Computed values

AuCuTlRbI4 (C2); r²SCAN0 (remark: doubtful: the cell and its end members may not have kept one structure); enthalpy of mixing ΔH_mix from the I222 end members RbTlAu2I4 and RbTlCu2I4 -4.436 meV atom⁻¹